Computed values

- clean Si(001)-2×1, with its top layer of Ge, neutral As atom on Si's site, 2.36 nm² cell: r2SCAN+rVV10 (remark: this method missed its lab check; may include the trapping of the dopant's carrier; the reference's carrier lies at the surface, so it depends on that one's depth) layer-9-to-layer-2 segregation energy, negative values favour segregation -0.55 eV
- OsAl (Pm-3m), interstitial C next to a vacancy of Os: PBEsol + defect scattering theory (remark: not checked against measurements; spin-orbit coupling would change it) residual resistivity per atomic percent in the dilute limit 11.1 μΩ cm per at.%
- CH₂OH coadsorbed with EtCp on Rh(211) (EtCp preadsorbed at 1.7 nm⁻²), surface cell area 1.78 nm²: RPBE//rev-vdW-DF2 (remark: the same calculation in rev-vdW-DF2 missed its lab check on clean surfaces) formation energy relative to CH₄(g), H₂O(g) and H₂(g) 1.48 eV
- OsSi (Pm-3m), free-standing 1.78 nm thick (111) film, 21 atomic layers, both faces Si-terminated: RPBE on rescaled r2SCAN geometries (remark: not checked against measurements) energy per atom relative to the bulk crystal at 0 K (excess atoms referenced to diamond-structure Si) 0.111 eV per atom, nominal-area surface energy γ (0 K, excess atoms at the chemical potential of bulk Si in the diamond structure) 1.23 J m-2
- product adduct in the gas-phase ligand-exchange reaction of TiHCl₃ with AlH₃ to give TiH₂Cl₂ and AlH₂Cl, calculated as a singlet: PW6B95-D3(BJ)//ωB97X-D3(BJ) (remark: not checked against measurements) ΔH_298 with respect to the isolated reactants -115.6 kJ/mol
- amorphous phase of InGaZnO₄ (3 K/ps quench), O atom (bonded to 1 In, 1 Ga and 2 Zn at 1.85 to 2.17 Å), pristine structure from quench run 6: LAK on r2SCAN geometries (remark: such values missed their lab check; a learned potential made the glass) electric quadrupole coupling constant C_Q of the O-17 nucleus 4.28 MHz
- the gas-phase dissociative ionization e⁻ + CrO2(OEt)2 → CrO2(OEt)⁺ + OEt + 2 e⁻: r2SCAN-D4//ωB97X-D3(BJ) (remark: not checked against measurements; a structure keeps a stray imaginary mode) thermodynamic energy threshold E_thr at 0 K 12.63 eV
- amorphous ternary oxide containing indium and gallium in a mole ratio of 1 to 2, O atom (bonded to 1 In and 2 Ga; 3.16 Å from the defect) (the lower in coupling of 2 such) at interstitial H (charge +1; as a hydroxyl; nearest metals Ga at 2.5 Å, In at 2.9 Å, In at 2.9 Å, Ga at 3.0 Å and Ga at 3.2 Å): LAK on r2SCAN geometries (remark: such values missed their lab check; a learned potential made the glass; the structure isn't a minimum in HSE06; the sign means little, as η is near 1) electric quadrupole coupling constant C_Q of the O-17 nucleus -4.37 MHz